DFT results

Task: estimate the r²SCAN result for Ga₄GeHfTaZn (Pmm2).
Answer: density 10.03 g/cm³, energy above competing phases 27 meV/atom, cohesive energy 4.16 eV/atom and states at Fermi level 0.13 per eV per atom

Q: What does r²SCAN give for Al₄LiPt₂ (P4/mmm)?
A: The density is 7.86 g/cm³, the energy above competing phases is 6 meV/atom, the cohesive energy is 4.84 eV/atom and the states at Fermi level is 0.30 per eV per atom.

Task: estimate the r²SCAN result for HfTi3TaN5 (Imm2).
Answer: density 9.34 g/cm³, energy above competing phases 85 meV/atom, cohesive energy 6.97 eV/atom and states at Fermi level 0.42 per eV per atom

Q: What does r²SCAN give for Ag₂AlBe₆O₁₀Sc (P3̄m1)?
A: The density is 4.67 g/cm³, the energy above competing phases is 106 meV/atom and the cohesive energy is 5.85 eV/atom.

Q: What does GGA-PBEsol give for LuPd2Ag2 (Cmmm)?
A: The density is 11.92 g/cm³, the energy above competing phases is 4 meV/atom and the states at Fermi level is 0.16 per eV per atom.

Task: estimate the r²SCAN result for ruthenium carbide (RuC) (F4̄3m).
Answer: density 8.07 g/cm³, energy above competing phases 367 meV/atom and cohesive energy 6.59 eV/atom

Q: What does r²SCAN give for zincblende zinc telluride?
A: The density is 5.60 g/cm³, the energy above competing phases is -403 meV/atom and the cohesive energy is 2.43 eV/atom.
In the lab, it shows a density of 5.7 g/cm³ (zincblende) and a cohesive energy of 2.4 eV per atom.

Task: estimate the r2SCAN+U result for Li₂MoO₆Ti (R3).
Answer: density 4.21 g/cm³

Q: What does r²SCAN give for RuSi₃ (P6₃/mmc)?
A: The density is 5.40 g/cm³, the energy above competing phases is 493 meV/atom, the cohesive energy is 5.01 eV/atom and the states at Fermi level is 0.35 per eV per atom.

Q: What does r²SCAN give for HfN₅Ti₄ (I4/mmm)?
A: The density is 7.31 g/cm³, the energy above competing phases is 29 meV/atom, the cohesive energy is 6.81 eV/atom and the states at Fermi level is 0.43 per eV per atom.

Q: What does r²SCAN give for Al6WO12 (R-3)?
A: The density is 5.29 g/cm³, the energy above competing phases is 29 meV/atom and the cohesive energy is 6.41 eV/atom.

Q: What does r²SCAN give for CoLiSiZr (F4̄3m)?
A: The density is 5.87 g/cm³ and the cohesive energy is 4.71 eV/atom.

Task: estimate the r²SCAN result for Ba₄Sb₄Zr (P1̄).
Answer: density 4.78 g/cm³, energy above competing phases 49 meV/atom and cohesive energy 3.84 eV/atom

Q: What does r2SCAN+rVV10 give for AgCs₂TaTe₄ (Fddd)?
A: The density is 5.50 g/cm³ and the cohesive energy is 3.68 eV/atom.

Q: What does r²SCAN give for B₄O₈Si (C2)?
A: The density is 3.14 g/cm³ and the cohesive energy is 6.61 eV/atom.

Task: estimate the r²SCAN result for MoNb₂Se₆V (P6₃22).
Answer: density 6.62 g/cm³, energy above competing phases 27 meV/atom and cohesive energy 4.80 eV/atom

Q: What does GGA-PBEsol give for Au₂InTm₂ (P4₂/mnm)?
A: The density is 12.91 g/cm³ and the states at Fermi level is 0.57 per eV per atom.

Task: estimate the r²SCAN result for KSc₂Te₄ (P2/m).
Answer: density 4.25 g/cm³, energy above competing phases 53 meV/atom, cohesive energy 3.88 eV/atom and states at Fermi level 0.26 per eV per atom

Q: What does r²SCAN give for CaCoN (P4₂/mmc)?
A: The density is 4.21 g/cm³, the energy above competing phases is -23 meV/atom and the cohesive energy is 4.57 eV/atom.

Q: What does r2SCAN+rVV10 give for Pd₅Te₂Tl (I4/mmm)?
A: The density is 10.12 g/cm³, the energy above competing phases is 11 meV/atom, the cohesive energy is 4.03 eV/atom and the states at Fermi level is 0.40 per eV per atom.

Q: What does r²SCAN give for AlC₄NSi₄ (P3m1)?
A: The density is 3.23 g/cm³, the energy above competing phases is 26 meV/atom and the cohesive energy is 6.29 eV/atom.

Q: What does r2SCAN+rVV10 give for Cu₂HgSe₂SiTe₂ (C2)?
A: The density is 6.44 g/cm³, the energy above competing phases is 31 meV/atom and the cohesive energy is 3.25 eV/atom.

Q: What does r²SCAN give for AcCrO₃ (Pm3̄m)?
A: The density is 8.91 g/cm³ and the cohesive energy is 6.28 eV/atom.

Task: estimate the r²SCAN result for AcCdOP (R3̄m).
Answer: density 7.18 g/cm³, energy above competing phases 91 meV/atom and cohesive energy 4.60 eV/atom